Calculated properties

crystal; symmetry; system; method; remark; result
tetragonal rutile SnO2; -; N(O), total magnetic moment 0 μB for q = +5 and 1 μB for q = +4; HISS; "it has rearranged away from the named sites; the same atoms are lower as another defect; an unsure charge correction; such values missed their lab check"; "vertical optical emission energy, conduction band to defect, charge +5 before capture 1.49 eV; vertical optical transition energy for hole ionization at q = +5 2.56 eV"
pre-reactive complex for the protonolysis reaction Sn(CH3)(OH)3 + H2O → Sn(OH)4 + CH4 in the gas phase; -; spin singlet; ωB97X-D3(BJ); -; "Sn–C separation for the bond that undergoes scission in the reaction 2.10 angstrom; Mayer bond order of the reaction's scissile Sn–C bond 1.08; H–O separation for the bond that undergoes scission in the reaction 0.97 angstrom; Mayer bond order of the reaction's scissile H–O bond 0.95; tin–oxygen distance for the bond that the reaction forms 2.48 angstrom; Mayer bond index of the Sn-O bond that the reaction creates 0.33"
ZrSi2; Cmcm; Zn(Zr); r2SCAN; not checked against measurements; heat of solution of zinc (references: bulk Zn and bulk Zr) 4.23 eV
aluminum-doped HfO2 in the polar Pca2_1 phase, Al on 12.5% of cation sites with compensating V_O on 3.12% of O sites; -; biaxially strained (0%) (001) film, single Hf28Al4O62 SQS, coherent polarization reversal by exchange of the polar and nonpolar spacer layers; PBEsol; "not checked against measurements; a more distorted form of the stress-free polar phase is lower"; "energy barrier to polarisation reversal, ΔEb 16.0 meV per formula unit; energy of the switched state referenced to the as-built state, dopants staying on the same sites -21.3 meV per formula unit; ½ΔP on switching, c-axis component 31.6 μC/cm²"
potassium interstitial in amorphous Ru46W28N26; -; relaxed from the largest voids, site-averaged; RPBE on r2SCAN geometries; "not checked against measurements; a learned potential made the glass"; E_sol (ref. bulk K) 1.61 eV
clean Si(001)-2×1; -; band of the Si-H stretch of SiH bonded to Ge and two Si (one mode per cell) at the reacting site after the step SiHCl3(g) → SiCl3* + H* (at the two atoms of one dimer (bare Si and bare Ge)), 2.4 nm² cell; PBEsol; "not checked against measurements; the product may have lower forms; rough, from few k-points"; infrared intensity per cell, sum of the two in-plane polarizations 8.6 km/mol
zinc-blende Ge0.5Si0.5; -; Ag(Ge), ordered host, 1×10²⁰ defects per cm³ in charge state -1, excluding free-carrier scattering; HSE06 (partly with r2SCAN force constants) + T-matrix and Boltzmann transport; "the same calculation in r2SCAN missed its lab check on dopants that give free carriers; rough, as its electronic state depends on the k-points; the real, disordered material conducts heat much less well; the force constants are rough"; "mean inverse phonon lifetime at 0.5 THz from defect-induced force-constant changes alone 0.17 ns⁻¹; mean inverse phonon lifetime at 1 THz from defect-induced force-constant changes alone 4.0 ns⁻¹; mean inverse phonon lifetime at 1.5 THz from defect-induced force-constant changes alone 52 ns⁻¹; mean inverse phonon lifetime at 2 THz from defect-induced force-constant changes alone 250 ns⁻¹; mean inverse phonon lifetime at 3 THz from defect-induced force-constant changes alone 96 ns⁻¹; mean inverse phonon lifetime at 4 THz from defect-induced force-constant changes alone 74 ns⁻¹"
BN; F-43m; C(B)–Va(B) center, charge -1, spin 1/2, about Cs symmetry, nucleus: N with 3 B at 1.47 to 1.48 Å, 2.75 Å from the atom with the most spin, mean of 2 alike; PBEsol on HSE06 geometries; -; "a_iso(¹⁴N) 12.4 MHz; ¹⁴N dipolar HFCC A_dip (A∥ = A_iso + 2A_dip) 7.01 MHz; e²Qq/h (¹⁴N) -2.06 MHz; N↑ − N↓ in the atom's Voronoi cell 0.134 electrons"
HfF4(100) facet; -; reaction Hf(dmae)* + 3 F* → Hf vacancy + HfF3(dmae)(g) (dmae = 2-dimethylaminoethoxide) at a top Hf atom (originally bonded to 6 F), surface unit cell of 1.52 nm²; RPBE//r2SCAN+rVV10; not checked against measurements; E_des of the etch product 0.94 eV
wurtzite AlN; P63mc; Re on Al's site, net spin 2 μB at charge +2 and 1 μB at charge +1; r2SCAN; such values missed their lab check; "emission FWHM at 0 K for electron capture in charge state +2 0.44 eV; free-to-bound emission linewidth at 0 K (hole capture in charge state +1) 0.45 eV"
MoSi2; I4/mmm; Re(i) diffusion; r2SCAN; "not checked against measurements; may not be converged with the cell's size"; transition-state solution energy of Re, highest saddle, vs. elemental bulk Re 9.01 eV
atomic N adsorbed on Ru(0001) precovered with 1.3 dmpd per nm²; -; 1.59 nm² cell, dmpd: 2,4-dimethylpentadienyl; rev-vdW-DF2; -; minimum adsorbate–surface N–Ru distance 1.92 angstrom
unmodified NiAl (110) surface; -; ordered monolayer of the phosphonic acid C6H7O3P (R-PO(OH)2 → RPO3* + H2, R = phenyl), 3.46 molecules per square nanometre, with 2 in the computational cell; r2SCAN+rVV10 on rev-vdW-DF2 geometries; not checked against measurements; WF of the uncoated surface 4.88 eV
reaction SiH3N(CH3)2* → N(CH3)2* + SiH3* on Si-terminated Mo3Si(110) precovered with 3.7 N(CH3)2 per nm²; -; 1.35 nm² surface supercell; r2SCAN+rVV10//rev-vdW-DF2; "the same calculation in rev-vdW-DF2 missed its lab check on clean surfaces' barriers; the layer rearranges into a higher form than its reference, and a lower one may exist; the search may have missed a lower arrangement of the layer; any barrier to entering the layer is left out"; transition-state energy referenced to the vapour-phase reactant -0.23 eV
unpassivated clean InSb(110) surface; -; neutral Bi atom on Sb's site, surface cell area 1.80 nm²; r2SCAN+rVV10; -; "q(Bi) from Bader partitioning, first atomic layer -0.29 e; net atomic charge of Bi from Bader analysis, second layer -0.44 e; Bader charge of Bi in the second subsurface layer -0.45 e; Bi Bader charge (4th atomic layer) -0.44 e; net Bader charge on the Bi atom in the sixth atomic layer -0.44 e"
MgO; Fm-3m; B(Mg)–N(O) center, charge +1, spin 1/2, about Cs symmetry, nucleus: O with 1 B at 1.41 Å and 4 Mg at 2.16 to 2.25 Å, 2.44 Å from the atom with the most spin, mean of 2 alike; r2SCAN on HSE06 geometries; this charge is never the stable one; "¹⁷O CQ -4.02 MHz; N↑ − N↓ in the atom's Voronoi cell 0.035 electrons"